Calculated properties

Within PET-OMat-S (machine-learned potential), the Ru2CoAl2 (001) surface (I4/mmm, tetragonal) (14.0 Å film) is found to have a specific surface energy of 1.24 J/m².

Within r2SCAN, the IrNi (001) surface (I4_1/amd, tetragonal) (5.6 Å film) is found to have a specific surface energy of 3.12 J/m².